First-principles data

low-density amorphous InGaZnO₄ (5.53 g/cm³) with an O vacancy, 168-atom sample no. 6
functional: HSE06 (relaxed in HSE06)
remark: a learned potential made the glass; not checked against measurements; the RPA puts such levels lower in energy; corrected for the glass's own relaxation
E_CBM − ε(+2/0), each charge state in its own ground-state site: 0.12 eV